Simulation summary

[HSE06 on r²SCAN geometries] amorphous In-Ga-Zn oxide (In:Ga:Zn = 1:3:2), O atom (bonded to 2 Ga and 1 Zn; 2.84 Å from the defect) at interstitial H (charge +1; as a hydroxyl; nearest metals Zn at 2.3 Å, Ga at 2.3 Å, Zn at 2.8 Å, Ga at 2.9 Å and Ga at 3.0 Å) (remark: such values missed their lab check; a learned potential made the glass; includes a lasting rearrangement of the glass): nuclear quadrupole coupling constant C_Q of ¹⁷O = 5.96 MHz
[LAK on r²SCAN geometries] amorphous In-Zn-O with In:Zn = 2:1, O atom (bonded to 4 In; 3.13 Å from the defect) at an O vacancy holding two H (charge +2; as one H on metal and a hydroxyl; the missing O was bonded to 4 In; nearest metals In at 1.9 Å, In at 2.4 Å, In at 2.5 Å, In at 2.9 Å and Zn at 3.5 Å) (remark: such values missed their lab check; a learned potential made the glass; the sign means little, as η is near 1): nuclear quadrupole coupling constant C_Q of ¹⁷O = 2.30 MHz
[HSE06 on r²SCAN geometries] amorphous In-Ga-Zn oxide (In:Ga:Zn = 2:3:1), O atom (bonded to 3 Ga; 3.23 Å from the defect) at interstitial H (charge +1; as a hydroxyl; nearest metals Ga at 2.4 Å, Ga at 2.5 Å, In at 2.7 Å, Ga at 2.9 Å and Ga at 3.0 Å) (remark: such values missed their lab check; a learned potential made the glass): nuclear quadrupole coupling constant C_Q of ¹⁷O = 5.92 MHz
[HSE06 on r²SCAN geometries] amorphous Ga-Zn-O with Ga:Zn = 5:1, O atom (bonded to 3 Ga and 1 Zn; 3.73 Å from the defect) at an O vacancy holding one H (charge +1; as H on metal; the missing O was bonded to 3 Ga; nearest metals Ga at 1.7 Å, Ga at 2.3 Å, Ga at 2.5 Å, Ga at 2.9 Å and Ga at 3.3 Å) (remark: such values missed their lab check; a learned potential made the glass): nuclear quadrupole coupling constant C_Q of ¹⁷O = 3.33 MHz
[HSE06 on r²SCAN geometries] amorphous In-Ga-O with In:Ga = 1:2, O atom (bonded to 3 In and 1 Ga; 3.71 Å from the defect) at interstitial H (charge -1; as a hydroxyl; nearest metals Ga at 2.3 Å, Ga at 2.5 Å, In at 2.5 Å, Ga at 2.9 Å and In at 3.0 Å) (remark: such values missed their lab check; a learned potential made the glass; metals trap two of the electrons, and in HSE06 such forms are almost never as stable as charge +1; includes a lasting rearrangement of the glass): nuclear quadrupole coupling constant C_Q of ¹⁷O = -1.50 MHz
[HSE06 on r²SCAN geometries] amorphous Ga-Zn-O with Ga:Zn = 1:1, O atom (bonded to 2 Ga and 1 Zn; 2.88 Å from the defect) at an O vacancy holding one H (charge +1; as H on metal; the missing O was bonded to 2 Ga and 1 Zn; nearest metals Zn at 1.9 Å, Ga at 2.0 Å, Ga at 3.1 Å, Zn at 3.3 Å and Zn at 3.5 Å) (remark: such values missed their lab check; a learned potential made the glass; the sign means little, as η is near 1): nuclear quadrupole coupling constant C_Q of ¹⁷O = -3.39 MHz
[r2SCAN] a-In–Ga–Zn–O with cation ratio In:Ga:Zn = 1:4:1, O atom (bonded to 3 Ga; 2.73 Å from the defect) at an O vacancy (charge +2; the missing O was bonded to 1 In and 3 Ga; nearest metals Ga at 2.1 Å, Ga at 2.2 Å, Ga at 2.3 Å, In at 2.5 Å and Ga at 3.1 Å) (remark: such values missed their lab check; a learned potential made the glass; includes a lasting rearrangement of the glass): nuclear quadrupole coupling constant C_Q of ¹⁷O = 6.73 MHz, asymmetry parameter of the nuclear quadrupole interaction = 0.14
[HSE06 on r²SCAN geometries] amorphous In-Zn oxide (In:Zn = 1:3), O atom (bonded to 5 Zn; to 4 Zn without the defect; 2.71 Å from the defect) at an O vacancy (charge +2; the missing O was bonded to 4 Zn; nearest metals Zn at 1.5 Å, Zn at 1.9 Å, Zn at 2.8 Å, Zn at 2.9 Å and Zn at 3.0 Å) (remark: such values missed their lab check; a learned potential made the glass; includes a lasting rearrangement of the glass): nuclear quadrupole coupling constant C_Q of ¹⁷O = -3.10 MHz
[HSE06 on r²SCAN geometries] amorphous In-Ga-Zn oxide (In:Ga:Zn = 4:1:1), O atom (bonded to 3 In and 1 Zn; 2.70 Å from the defect) at an O vacancy holding one H (charge +1; as H on metal; the missing O was bonded to 3 In; nearest metals In at 2.1 Å, In at 2.2 Å, In at 2.2 Å, In at 3.0 Å and In at 3.5 Å) (remark: such values missed their lab check; a learned potential made the glass): nuclear quadrupole coupling constant C_Q of ¹⁷O = -1.22 MHz
[r2SCAN] a-In–Ga–Zn–O with cation ratio In:Ga:Zn = 2:1:2, O atom (bonded to 2 In and 1 Zn; 3.63 Å from the defect) at interstitial H (charge +1; as a hydroxyl; nearest metals Zn at 2.4 Å, Zn at 2.5 Å, Zn at 2.5 Å, In at 2.6 Å and In at 3.0 Å) (remark: such values missed their lab check; a learned potential made the glass; includes a lasting rearrangement of the glass): nuclear quadrupole coupling constant C_Q of ¹⁷O = 5.27 MHz, asymmetry parameter of the nuclear quadrupole interaction = 0.61
[r2SCAN] a-In–Ga–Zn–O with cation ratio In:Ga:Zn = 10:1:1, O atom (bonded to 3 In; 3.86 Å from the defect) at interstitial H (charge -1; as H on metal; nearest metals In at 1.9 Å, In at 2.1 Å, Ga at 2.3 Å, Ga at 2.6 Å and In at 2.8 Å) (remark: such values missed their lab check; a learned potential made the glass; usually not the lowest form at this charge): nuclear quadrupole coupling constant C_Q of ¹⁷O = 5.19 MHz, asymmetry parameter of the nuclear quadrupole interaction = 0.49
[HSE06 on r²SCAN geometries] amorphous In-Ga-O with In:Ga = 1:5, O atom (bonded to 3 Ga; 3.67 Å from the defect) at interstitial H (charge +1; as a hydroxyl; nearest metals Ga at 2.4 Å, In at 2.6 Å, Ga at 2.7 Å, Ga at 2.9 Å and Ga at 3.0 Å) (remark: such values missed their lab check; a learned potential made the glass): nuclear quadrupole coupling constant C_Q of ¹⁷O = 4.44 MHz
[HSE06 on r²SCAN geometries] a-In–Ga–Zn–O with cation ratio In:Ga:Zn = 1:1:2, O atom (bonded to 1 In, 2 Ga and 1 Zn; 3.28 Å from the defect) at an O vacancy (charge +2; the missing O was bonded to 2 In and 1 Ga; nearest metals In at 2.3 Å, In at 2.3 Å, Ga at 3.2 Å, Ga at 3.3 Å and Ga at 3.3 Å) (remark: such values missed their lab check; a learned potential made the glass; includes a lasting rearrangement of the glass): nuclear quadrupole coupling constant C_Q of ¹⁷O = 4.29 MHz
[LAK on r²SCAN geometries] amorphous Ga-Zn-O with Ga:Zn = 2:1, O atom (bonded to 3 Ga; 2.65 Å from the defect) at an O vacancy holding two H (charge +2; as one H on metal and a hydroxyl; the missing O was bonded to 2 Ga and 1 Zn; nearest metals Zn at 1.7 Å, Ga at 1.8 Å, Ga at 3.1 Å, Ga at 3.3 Å and Ga at 3.3 Å) (remark: such values missed their lab check; a learned potential made the glass; includes a lasting rearrangement of the glass): nuclear quadrupole coupling constant C_Q of ¹⁷O = 5.03 MHz
[LAK on r²SCAN geometries] a-In–Ga–Zn–O with cation ratio In:Ga:Zn = 3:1:1, O atom (bonded to 2 In and 1 Zn at 1.91 to 2.12 Å), defect-free, quenched sample 6 (remark: such values missed their lab check; a learned potential made the glass): nuclear quadrupole coupling constant C_Q of ¹⁷O = 3.89 MHz
[LAK on r²SCAN geometries] InGaZnO4 (amorphous), O atom (bonded to 3 In and 1 Ga; 3.81 Å from the defect) at an O vacancy with one H 2.7 Å away (charge -1; as H on metal; the missing O was bonded to 1 In and 3 Zn; the metals nearest to the vacant site are In at 1.4 Å, Zn at 2.2 Å, Zn at 2.4 Å, Zn at 3.0 Å and In at 3.2 Å) (remark: such values missed their lab check; a learned potential made the glass; metals trap two of the electrons, and in HSE06 such forms are almost never as stable as charge +1; includes a lasting rearrangement of the glass): nuclear quadrupole coupling constant C_Q of ¹⁷O = -1.46 MHz